According to r2SCAN+rVV10, the reaction Si-O + H2S → Si-SH + H-O of one molecule with one Si-O bond in amorphous phase of HfSiO4 (one bond selected for low E_TS, r = 1.6 Å, CN(attacked Si) = 4 O, CN(leaving O) = 2 Si, θ(Si–O–Si) = 130°) (remark: this method missed its lab check on reaction energies; a learned potential made the glass; the search is unsure in glasses with a metal; the molecule splits at another bond first; the attacked bond doesn't fully break) has a Gibbs free energy of reaction at 25 °C with each gas at 1 bar of 0.38 eV, a Gibbs free energy of reaction at 400 °C with each gas at 1 bar of 1.01 eV and a Gibbs free energy of reaction at 900 °C with each gas at 1 bar of 1.81 eV.